DFT results

When P substituting for Ni at the (111) twin boundary in MnP-type NiSi (substituting for Ni 0.6 Å from the boundary plane, one solute atom per 1.14 nm²) is calculated with r2SCAN (remark: not checked against measurements), the E_seg relative to a substitutional site in bulk NiSi (negative if bound) is -1.25 eV.